Computed values

HgZn3O4 (#31) by HSE06 -> calculated band-gap energy 1.2 eV
TlSc3(BO3)4 (R32) by r2SCAN+rVV10 -> calculated band-gap energy 1.7 eV